Calculated properties

Q: What does MACE-MPA-0 (machine-learned potential) give for TiHfCN (R-3m) (remark: without LO-TO splitting)?
A: The highest optical phonon frequency at Γ is 634 cm-1.

Task: estimate the DFT-PBEsol result for TaSiC2 (R3m) (remark: without LO-TO splitting).
Answer: highest optical phonon frequency at Γ 719 cm-1

Q: What does MACE-MPA-0 (machine-learned potential) give for MnNiAlSi (F-43m) (remark: without LO-TO splitting)?
A: The highest optical phonon frequency at Γ is 311 cm-1.

Task: estimate the PET-MAD-S 1.6 (machine-learned potential) result for ordered W0.5Mo0.5Si2 (C2/m) (remark: without LO-TO splitting).
Answer: highest optical phonon frequency at Γ 442 cm-1

Q: What does DFT (r2SCAN) give for TaNbRu2 (P4/mmm) (remark: without LO-TO splitting)?
A: The highest optical phonon frequency at Γ is 209 cm-1.

Q: What does DFT-PBEsol give for GaAlNP (P3m1) (remark: without LO-TO splitting)?
A: The highest optical phonon frequency at Γ is 663 cm-1.

Task: estimate the SevenNet-l3i5 (machine-learned potential) result for IrNiGe2 (Pmn21) (remark: without LO-TO splitting).
Answer: highest optical phonon frequency at Γ 254 cm-1

Task: estimate the MACE-MPA-0 (machine-learned potential) result for iron(III) tantalate (P21/c) (remark: not the ground state; without LO-TO splitting).
Answer: highest optical phonon frequency at Γ 802 cm-1

Q: What does PET-OMat-S+D3(BJ) (machine-learned potential) give for Bi2Sb2SeTe5 (Pm) (remark: without LO-TO splitting)?
A: The highest optical phonon frequency at Γ is 159 cm-1.

Task: estimate the PBE+D3(BJ) result for ScSbSe2Te (R3m) (remark: without LO-TO splitting).
Answer: highest optical phonon frequency at Γ 255 cm-1

Q: What does DFT-PBEsol give for ordered Ta0.5Nb0.5C (P4/mmm) (remark: without LO-TO splitting)?
A: The highest optical phonon frequency at Γ is 623 cm-1.

Q: What does PET-MAD-S 1.6 (machine-learned potential) give for TiIrSi2 (Pmn21) (remark: without LO-TO splitting)?
A: The highest optical phonon frequency at Γ is 399 cm-1.

Q: What does DFT-PBEsol give for InGaAl2Sb4 (Cm) (remark: without LO-TO splitting)?
A: The highest optical phonon frequency at Γ is 312 cm-1.

Q: What does PBE+D3(BJ) give for TiSnS2Se2 (Pm) (remark: without LO-TO splitting)?
A: The highest optical phonon frequency at Γ is 334 cm-1.

Q: What does DFT-PBE give for Ta2NbSi6 (C222) (remark: without LO-TO splitting)?
A: The highest optical phonon frequency at Γ is 397 cm-1.

Task: estimate the SevenNet-0 (machine-learned potential) result for Ga2Al3NP4 (Cm) (remark: without LO-TO splitting).
Answer: highest optical phonon frequency at Γ 522 cm-1

Task: estimate the MEAM (force field) result for Mn2FeNi (P4mm) (remark: without LO-TO splitting).
Answer: highest optical phonon frequency at Γ 250 cm-1

Q: What does DFT-PBE give for In2GaPAs2 (Imm2) (remark: without LO-TO splitting)?
A: The highest optical phonon frequency at Γ is 306 cm-1.

Task: estimate the PBE+D4 result for Bi4SSe3Te2 (C2/m) (remark: without LO-TO splitting).
Answer: highest optical phonon frequency at Γ 192 cm-1

Q: What does PET-MAD-S 1.6+D3(BJ) (machine-learned potential) give for Sb2SSeTe (R3m) (remark: without LO-TO splitting)?
A: The highest optical phonon frequency at Γ is 251 cm-1.

Q: What does SevenNet-l3i5 (machine-learned potential) give for IrCo2Ag (Pmmm) (remark: without LO-TO splitting)?
A: The highest optical phonon frequency at Γ is 214 cm-1.

Task: estimate the DFT-PBEsol result for SnGeSi4 (Imm2) (remark: without LO-TO splitting).
Answer: highest optical phonon frequency at Γ 458 cm-1

Task: estimate the DFT-PBE result for FeCoB2 (Amm2) (remark: without LO-TO splitting).
Answer: highest optical phonon frequency at Γ 699 cm-1

Q: What does MACE-MPA-0 (machine-learned potential) give for Ge2SiC3 (Cm) (remark: without LO-TO splitting)?
A: The highest optical phonon frequency at Γ is 795 cm-1.

Q: What does SevenNet-l3i5 (machine-learned potential) give for MnFe6 (C2/m) (remark: without LO-TO splitting)?
A: The highest optical phonon frequency at Γ is 308 cm-1.

Q: What does PET-MAD-S 1.6 (machine-learned potential) give for TiPtGe2 (Pmn21) (remark: without LO-TO splitting)?
A: The highest optical phonon frequency at Γ is 297 cm-1.

Task: estimate the DFT-PBE result for NaScSTe (R3m) (remark: without LO-TO splitting).
Answer: highest optical phonon frequency at Γ 286 cm-1

Q: What does DFT-PBEsol give for ordered TaAs0.5P0.5 (Imm2) (remark: without LO-TO splitting)?
A: The highest optical phonon frequency at Γ is 386 cm-1.

Task: estimate the MACE-MPA-0 (machine-learned potential) result for Zr2VCoH6 (Amm2) (remark: without LO-TO splitting).
Answer: highest optical phonon frequency at Γ 1714 cm-1

Q: What does PET-OMat-S (machine-learned potential) give for Fe2CoNi (P4/mmm) (remark: without LO-TO splitting)?
A: The highest optical phonon frequency at Γ is 253 cm-1.

Q: What does DFT-PBEsol give for PtCrSb2 (P-3m1) (remark: without LO-TO splitting)?
A: The highest optical phonon frequency at Γ is 243 cm-1.

Q: What does DFT-PBEsol give for CoAgCu2 (P-6m2) (remark: without LO-TO splitting)?
A: The highest optical phonon frequency at Γ is 266 cm-1.